DFT results

| compound | system | functional | remark | transition-state energy relative to that on the clean surface, both referenced to the gas phase [eV] |
|---|---|---|---|---|
| the reaction MoO2Cl* → MoOCl* + O* on Si-terminated Mo3Si(110) precovered with 8.9 O per nm² | 1.35 nm² cell | rev-vdW-DF2 | this method missed its lab check on clean surfaces' barriers; the layer has a lower arrangement that the search missed; the barrier may be far too high, as the path may not begin at the reactant's lowest pose; the surface itself rearranges; the layer rearranges into a higher form than its reference, and a lower one may exist; the clean surface was searched harder than the layer | -0.13 |
| SiH2Cl2* → SiH2Cl* + Cl* on Ru/Si-terminated RuSi(110) (CsCl-type) with 12.3 O per nm² already adsorbed | surface cell area 0.97 nm² | optB88-vdW//rev-vdW-DF2 | the same calculation in rev-vdW-DF2 missed its lab check on clean surfaces' barriers; the layer has a lower arrangement that the search missed; the surface itself rearranges; the layer rearranges into a higher form than its reference, and a lower one may exist; the search may have missed a lower arrangement of the layer; may include a further rebuilding of the surface; only an estimate, as no saddle converged; it binds differently on the clean surface | 2.31 |
| O2* → 2 O* on Rh(211) with 1.7 nm⁻² of preadsorbed hexafluoroacetylacetonate | 1.78 nm² cell, hfac: hexafluoroacetylacetonate | rev-vdW-DF2 | this method missed its lab check on clean surfaces' barriers; the layer has a lower arrangement that the search missed; the search may have missed a lower arrangement of the layer; the clean surface's cell may differ in width | 0.19 |
| H2O* + F* → HF* + OH* over Ir(211) at an F precoverage of 12.8 per nm² | surface cell area 1.09 nm² | optB88-vdW//rev-vdW-DF2 | the same calculation in rev-vdW-DF2 missed its lab check on clean surfaces' barriers; the layer rearranges into a higher form than its reference, and a lower one may exist; it binds differently on the clean surface; the clean surface's value is doubtful | 0.51 |